Computed values

* Zn-for-Ti substitution at the (011) twin interface in TiSi2 with the C54 structure, substituting on the most compressed Ti site, one solute atom per 1.13 nm², with a the shortest axis and c the longest: r²SCAN (remark: not checked against measurements) segregation energy from a substitutional site in bulk TiSi2 (negative if bound) 0.12 eV
* S substituting for Ti at the coincidence interface of C54 TiSi2(001) with Ru(0001), interfacial solute concentration 1 atom per 0.79 nm², surface meshes matched 1:3, azimuthal rotation 29.9°, epitaxial strains in Ru of 2% and 1.4%, Miller indices for a < b < c: GGA-PBEsol (remark: not checked against measurements; an idealized interface, with no sites tried inside the Ru) segregation energy from a substitutional site in bulk TiSi2 (negative if bound) (most stable site) -1.48 eV
* P substituting for Si at the coherent interface of C54 TiSi2(001) with O-terminated α-quartz SiO2(0001), one solute atom per 0.59 nm², matched at 1:1 surface cells, rotated by 0.1°, SiO2 strained by -2.9% and -3.4%, with a the shortest axis and c the longest: RPBE (remark: not checked against measurements; an idealized interface, with no sites tried inside the SiO2) segregation energy from a substitutional site in bulk TiSi2 (negative if bound) (most stable site) -0.34 eV